Relaxed structures from a DFT study of the etch step *Ru + *OH + HCl(g) → *Ru-Cl + H2O(g) (HCl turning OH into H2O; once the site has reacted with 1 HCl) on bare RuO2(110)

They can include metastable forms and reference structures, such as a clean host or a free molecule. Learned potentials proposed many of the starting structures, and made any amorphous part.

A slab (ClHO72Ru36, net moment 9.3 μB), relaxed in r2SCAN+rVV10 with the first 36 atoms held:
110
Lattice="11.253 0 0 -4.1649 10.4539 0 0 0 25" pbc="T T F"
O 0 0 6
O 8.683 1.742 6
O 6.114 3.484 6
O 3.544 5.227 6
O 0.975 6.969 6
O -1.594 8.711 6
O 2.367 0.725 7.229
Ru 4.341 0.871 7.229
Ru 9.967 0.871 7.229
O 6.316 1.017 7.229
O -0.202 2.467 7.229
Ru 1.772 2.613 7.229
Ru 7.398 2.613 7.229
O 3.746 2.759 7.229
O 8.481 4.21 7.229
Ru -0.797 4.356 7.229
Ru 4.829 4.356 7.229
O 1.177 4.501 7.229
O 5.911 5.952 7.229
Ru 2.26 6.098 7.229
Ru 7.886 6.098 7.229
O -1.392 6.244 7.229
O 3.342 7.694 7.229
Ru -0.31 7.84 7.229
Ru 5.316 7.84 7.229
O 7.29 7.986 7.229
O 0.773 9.436 7.229
Ru -2.879 9.582 7.229
Ru 2.747 9.582 7.229
O 4.721 9.728 7.229
O 0 0 8.457
O 8.683 1.742 8.457
O 6.114 3.484 8.457
O 3.544 5.227 8.457
O 0.975 6.969 8.457
O -1.594 8.711 8.457
O 4.338 0.866 9.105
O 1.773 2.608 9.105
O -0.798 4.357 9.101
O 7.888 6.1 9.102
O 5.318 7.84 9.101
O 2.741 9.581 9.105
Ru 5.61 0.006 10.342
Ru 3.069 1.729 10.342
Ru 0.487 3.484 10.322
Ru -2.081 5.228 10.328
Ru 6.602 6.971 10.328
Ru 4.031 8.711 10.322
Ru 11.249 0.001 10.413
O 1.974 0.143 10.39
O 6.703 1.596 10.372
Ru 8.678 1.744 10.412
O -0.6 1.89 10.379
O 4.141 3.333 10.373
Ru 6.114 3.484 10.412
O 8.087 3.633 10.375
O 1.573 5.078 10.375
Ru 3.548 5.222 10.413
O 5.521 5.373 10.375
O -0.997 6.82 10.384
Ru 0.978 6.966 10.413
O 2.952 7.111 10.379
O 7.68 8.567 10.384
Ru -1.597 8.709 10.427
O 0.378 8.856 10.39
O 5.11 10.31 10.375
O 4.345 0.876 11.609
O 1.772 2.613 11.554
O -0.797 4.357 11.569
O 7.886 6.099 11.57
O 5.317 7.841 11.569
O 2.747 9.582 11.554
O 11.223 0.012 12.344
O 8.663 1.75 12.335
O 6.113 3.482 12.335
O 3.559 5.211 12.336
O 0.997 6.946 12.344
O -1.608 8.692 12.345
Ru 1.768 2.604 13.402
Ru -0.799 4.355 13.423
Ru 7.885 6.097 13.422
Ru 5.316 7.839 13.423
Ru 2.739 9.575 13.402
O 2.345 0.728 13.537
O 0.783 9.417 13.537
Ru 4.332 0.857 13.559
O 6.308 0.983 13.594
O -0.197 2.488 13.609
O 3.719 2.739 13.594
O 8.491 4.233 13.625
O 1.171 4.469 13.617
O 5.929 5.97 13.625
O -1.4 6.234 13.61
O 3.359 7.706 13.608
Ru -0.278 7.816 13.594
O 7.284 7.976 13.609
Ru -2.914 9.604 13.594
O 4.693 9.711 13.618
Ru 9.937 0.886 13.674
Ru 7.384 2.607 13.667
Ru 4.829 4.339 13.667
Ru 2.285 6.074 13.673
O 11.207 0.028 14.746
O 1.017 6.937 14.746
O 8.664 1.761 14.798
O 6.109 3.477 14.789
O 3.569 5.215 14.796
O -1.59 8.718 14.88
H -1.176 9.329 15.52
Cl 4.261 0.751 15.876

A slab (Cl2H2O72Ru36, net moment 9.3 μB), relaxed in r2SCAN+rVV10 with the first 36 atoms held:
112
Lattice="11.253 0 0 -4.1649 10.4539 0 0 0 25" pbc="T T F"
O 0 0 6
O 8.683 1.742 6
O 6.114 3.484 6
O 3.544 5.227 6
O 0.975 6.969 6
O -1.594 8.711 6
O 2.367 0.725 7.229
Ru 4.341 0.871 7.229
Ru 9.967 0.871 7.229
O 6.316 1.017 7.229
O -0.202 2.467 7.229
Ru 1.772 2.613 7.229
Ru 7.398 2.613 7.229
O 3.746 2.759 7.229
O 8.481 4.21 7.229
Ru -0.797 4.356 7.229
Ru 4.829 4.356 7.229
O 1.177 4.501 7.229
O 5.911 5.952 7.229
Ru 2.26 6.098 7.229
Ru 7.886 6.098 7.229
O -1.392 6.244 7.229
O 3.342 7.694 7.229
Ru -0.31 7.84 7.229
Ru 5.316 7.84 7.229
O 7.29 7.986 7.229
O 0.773 9.436 7.229
Ru -2.879 9.582 7.229
Ru 2.747 9.582 7.229
O 4.721 9.728 7.229
O 0 0 8.457
O 8.683 1.742 8.457
O 6.114 3.484 8.457
O 3.544 5.227 8.457
O 0.975 6.969 8.457
O -1.594 8.711 8.457
O 4.338 0.866 9.106
O 1.774 2.607 9.105
O -0.8 4.362 9.105
O 7.889 6.103 9.106
O 5.323 7.841 9.105
O 2.74 9.582 9.105
Ru 5.611 0.006 10.344
Ru 3.069 1.73 10.344
Ru 0.487 3.484 10.318
Ru 9.159 5.238 10.344
Ru 6.616 6.963 10.344
Ru 4.031 8.711 10.318
Ru 11.251 0.001 10.401
O 1.975 0.145 10.39
O 6.703 1.596 10.371
Ru 8.678 1.746 10.408
O -0.6 1.89 10.373
O 4.142 3.333 10.371
Ru 6.114 3.484 10.411
O 8.086 3.636 10.371
O 1.575 5.078 10.373
Ru 3.55 5.223 10.408
O 5.524 5.372 10.371
O -1 6.824 10.391
Ru 0.977 6.967 10.402
O 2.953 7.111 10.373
O 7.684 8.565 10.39
Ru -1.595 8.711 10.434
O 0.379 8.857 10.391
O 5.11 10.312 10.373
O 4.349 0.882 11.612
O 1.773 2.614 11.558
O -0.799 4.354 11.558
O 7.878 6.086 11.612
O 5.316 7.839 11.558
O 2.747 9.584 11.558
O 11.213 0.027 12.333
O 8.659 1.759 12.33
O 6.114 3.484 12.335
O 3.569 5.21 12.33
O 1.015 6.941 12.333
O -1.595 8.711 12.355
Ru 1.769 2.608 13.408
Ru -0.794 4.361 13.408
Ru 5.32 7.844 13.408
Ru 2.743 9.578 13.408
O 2.339 0.73 13.537
O -1.364 6.238 13.536
O 7.275 8.01 13.536
O 0.787 9.412 13.537
Ru 4.331 0.854 13.552
O 6.302 0.986 13.613
O -0.201 2.496 13.615
O 3.723 2.735 13.614
O 8.505 4.234 13.614
O 1.176 4.472 13.616
O 5.926 5.983 13.614
Ru 7.897 6.114 13.551
O 3.368 7.706 13.616
Ru -0.235 7.789 13.551
Ru -2.955 9.633 13.551
O 4.695 9.716 13.615
Ru 9.921 0.903 13.682
Ru 7.389 2.62 13.666
Ru 4.838 4.349 13.667
Ru 2.307 6.065 13.683
O 11.185 0.046 14.746
O 1.043 6.922 14.745
O 8.657 1.76 14.81
O 6.114 3.484 14.787
O 3.571 5.209 14.812
O -1.596 8.71 15.018
H -2.068 8.014 15.57
H -1.125 9.404 15.573
Cl 4.176 0.625 15.893
Cl 8.053 6.344 15.894

A slab (Cl2O71Ru36, net moment 9.2 μB), relaxed in r2SCAN+rVV10 with the first 36 atoms held:
109
Lattice="11.253 0 0 -4.1649 10.4539 0 0 0 25" pbc="T T F"
O 0 0 6
O 8.683 1.742 6
O 6.114 3.484 6
O 3.544 5.227 6
O 0.975 6.969 6
O -1.594 8.711 6
O 2.367 0.725 7.229
Ru 4.341 0.871 7.229
Ru 9.968 0.871 7.229
O 6.316 1.017 7.229
O -0.202 2.468 7.229
Ru 1.772 2.613 7.229
Ru 7.398 2.613 7.229
O 3.746 2.759 7.229
O 8.481 4.21 7.229
Ru -0.797 4.356 7.229
Ru 4.829 4.356 7.229
O 1.177 4.501 7.229
O 5.911 5.952 7.229
Ru 2.26 6.098 7.229
Ru 7.886 6.098 7.229
O -1.392 6.244 7.229
O 3.342 7.694 7.229
Ru -0.31 7.84 7.229
Ru 5.316 7.84 7.229
O 7.29 7.986 7.229
O 0.773 9.436 7.229
Ru -2.879 9.582 7.229
Ru 2.747 9.582 7.229
O 4.721 9.728 7.229
O 0 0 8.457
O 8.683 1.742 8.457
O 6.114 3.484 8.457
O 3.544 5.227 8.457
O 0.975 6.969 8.457
O -1.594 8.711 8.457
O 4.341 0.87 9.106
O 1.778 2.608 9.105
O -0.793 4.363 9.1
O 7.891 6.106 9.102
O 5.321 7.846 9.1
O 2.74 9.586 9.105
Ru 5.609 0.011 10.345
Ru 3.074 1.73 10.345
Ru 0.491 3.485 10.319
Ru -2.078 5.232 10.327
Ru 6.605 6.975 10.327
Ru 4.031 8.715 10.319
Ru 0.001 0.004 10.412
O 1.977 0.145 10.392
O 6.704 1.6 10.376
Ru 8.681 1.748 10.408
O -0.597 1.892 10.372
O 4.145 3.335 10.376
Ru 6.117 3.489 10.407
O 8.09 3.637 10.365
O 1.575 5.082 10.38
Ru 3.551 5.226 10.408
O 5.524 5.377 10.365
O -0.996 6.826 10.395
Ru 0.978 6.972 10.412
O 2.954 7.114 10.372
O 7.685 8.57 10.395
O 0.378 8.86 10.392
O 5.113 10.313 10.379
Ru -1.594 8.713 10.451
O 4.337 0.864 11.62
O 1.771 2.61 11.554
O -0.794 4.355 11.563
O 7.888 6.101 11.567
O 5.314 7.843 11.563
O 2.744 9.58 11.554
O 11.235 0.031 12.342
O 8.672 1.771 12.327
O 6.128 3.506 12.328
O 3.575 5.226 12.327
O 1.011 6.964 12.342
O -1.593 8.715 12.379
Ru 1.78 2.613 13.401
Ru -0.783 4.364 13.415
Ru 7.897 6.114 13.42
Ru 5.319 7.856 13.415
Ru 2.743 9.59 13.401
O 2.351 0.742 13.594
Ru 4.346 0.877 13.588
O 6.323 1.001 13.562
O -0.187 2.498 13.621
O 3.73 2.759 13.562
O 8.506 4.251 13.625
O 1.187 4.478 13.599
O 5.941 5.99 13.624
O -1.379 6.237 13.572
O 3.365 7.72 13.62
Ru -0.246 7.807 13.621
O 7.279 7.996 13.572
O 0.794 9.427 13.594
Ru -2.934 9.63 13.622
O 4.695 9.728 13.6
Ru 9.932 0.907 13.671
Ru 7.395 2.627 13.656
Ru 4.843 4.356 13.656
Ru 2.306 6.078 13.67
O 11.172 0.038 14.756
O 8.663 1.774 14.795
O 6.125 3.501 14.777
O 3.582 5.22 14.795
O 1.04 6.908 14.756
Cl -1.65 8.63 15.362
Cl 4.399 0.955 15.861

A slab (Cl2O71Ru36, net moment 9.7 μB), relaxed in r2SCAN+rVV10 with the first 36 atoms held:
109
Lattice="11.253 0 0 -4.1649 10.4539 0 0 0 25" pbc="T T F"
O 0 0 6
O 8.683 1.742 6
O 6.114 3.484 6
O 3.544 5.227 6
O 0.975 6.969 6
O -1.594 8.711 6
O 2.367 0.725 7.229
Ru 4.341 0.871 7.229
Ru 9.967 0.871 7.229
O 6.316 1.017 7.229
O -0.202 2.467 7.229
Ru 1.772 2.613 7.229
Ru 7.398 2.613 7.229
O 3.746 2.759 7.229
O 8.481 4.21 7.229
Ru -0.797 4.356 7.229
Ru 4.829 4.356 7.229
O 1.177 4.501 7.229
O 5.911 5.952 7.229
Ru 2.26 6.098 7.229
Ru 7.886 6.098 7.229
O -1.392 6.244 7.229
O 3.342 7.694 7.229
Ru -0.31 7.84 7.229
Ru 5.316 7.84 7.229
O 7.29 7.986 7.229
O 0.773 9.436 7.229
Ru -2.879 9.582 7.229
Ru 2.747 9.582 7.229
O 4.721 9.728 7.229
O 0 0 8.457
O 8.683 1.742 8.457
O 6.114 3.484 8.457
O 3.544 5.227 8.457
O 0.975 6.969 8.457
O -1.594 8.711 8.457
O 4.339 0.868 9.106
O 1.775 2.605 9.105
O -0.8 4.363 9.105
O 7.888 6.101 9.106
O 5.324 7.84 9.105
O 2.738 9.582 9.105
Ru 5.609 0.008 10.346
Ru 3.071 1.729 10.347
Ru 0.487 3.484 10.318
Ru 9.156 5.239 10.346
Ru 6.618 6.96 10.347
Ru 4.031 8.711 10.318
O 1.98 0.142 10.391
O 6.703 1.596 10.37
Ru 8.682 1.743 10.406
O -0.601 1.891 10.373
O 4.141 3.333 10.37
Ru 6.114 3.484 10.408
O 8.086 3.635 10.37
O 1.575 5.077 10.373
Ru 3.546 5.225 10.406
O 5.524 5.372 10.37
O -1.006 6.827 10.391
Ru 0.969 6.972 10.402
O 2.954 7.111 10.373
O 7.689 8.561 10.391
Ru -1.595 8.711 10.433
O 0.374 8.861 10.391
O 5.108 10.312 10.373
Ru -4.159 10.45 10.401
O 4.346 0.876 11.619
O 1.771 2.61 11.559
O -0.796 4.358 11.559
O 7.882 6.092 11.619
O 5.318 7.842 11.559
O 2.744 9.58 11.559
O 11.212 0.027 12.316
O 8.658 1.758 12.327
O 6.114 3.484 12.329
O 3.569 5.209 12.327
O 1.015 6.941 12.315
O -1.595 8.711 12.363
Ru 1.77 2.607 13.409
Ru -0.796 4.361 13.409
Ru 5.321 7.844 13.409
Ru 2.741 9.578 13.409
Ru -0.235 7.788 13.547
Ru -2.956 9.633 13.546
O 2.334 0.726 13.555
Ru 4.329 0.851 13.585
O 6.304 0.986 13.604
O -0.202 2.496 13.613
O 3.723 2.736 13.603
O 8.504 4.231 13.604
O 1.176 4.472 13.613
O 5.923 5.982 13.603
Ru 7.899 6.117 13.585
O -1.36 6.241 13.555
O 3.368 7.705 13.613
O 7.276 8.015 13.555
O 0.786 9.406 13.555
O 4.694 9.717 13.613
Ru 9.916 0.906 13.684
Ru 7.388 2.62 13.658
Ru 4.84 4.347 13.658
Ru 2.311 6.062 13.684
O 11.182 0.047 14.738
O 1.045 6.92 14.739
O 8.659 1.758 14.806
O 6.114 3.484 14.779
O 3.568 5.21 14.805
Cl 4.228 0.702 15.857
Cl 7.999 6.265 15.857
